Calculated properties

## ZrV2S5Te in P3m1
rVV10 results
DOS near EF (about ±0.2 eV): 0.583 states/eV per atom
spin polarization near the Fermi level: -36.64 %
G_Hill: 19.23 GPa
isotropic Young's modulus in the Voigt–Reuss–Hill (VRH) scheme: 49.99 GPa
elastic stiffness constant C11: 124.4 GPa
elastic stiffness constant C12: 44.02 GPa

## CuBa4 in Pm-3m, constrained to the Ba4Pt lattice
SG4 results
DOS near EF (about ±0.2 eV): 1.203 states/eV per atom

## MgLaCd2 in Fm-3m
PBEsol results
DOS near EF (about ±0.2 eV): 0.434 states/eV per atom
mean Fermi velocity ⟨vF⟩: 6.819 10⁵ m/s
polarization-averaged intraband plasma energy: 4.759 eV
bulk resistivity × MFP, directional mean: 15.51 10⁻¹⁶ Ω m²

## NbRu3B in Pm-3m
rev-vdW-DF2 results
DOS near EF (about ±0.2 eV): 0.316 states/eV per atom

## In2Ag3Cu in P2/m
PBEsol results
remark: doubtful: it relaxed to a cell whose proportions differ from the given one's by over 8%
DOS near EF (about ±0.2 eV): 0.299 states/eV per atom
G_Hill: 17.59 GPa
isotropic Young's modulus in the Voigt–Reuss–Hill (VRH) scheme: 49.79 GPa
polarization-averaged intraband plasma energy: 8.088 eV
bulk resistivity × MFP, directional mean: 9.231 10⁻¹⁶ Ω m²
ν (Hill average): 0.416

## InIr2Mg in Fm-3m
HSE06 results
DOS near EF (about ±0.2 eV): 0.209 states/eV per atom
mean Fermi velocity ⟨vF⟩: 12.28 10⁵ m/s

## GeSi6C in R3m, pressure: 5 GPa
SCAN results
DOS near EF (about ±0.2 eV): 0.036 states/eV per atom

## Sc3NiCu2 in Cmmm, at 8 GPa
r2SCAN results
DOS near EF (about ±0.2 eV): 0.611 states/eV per atom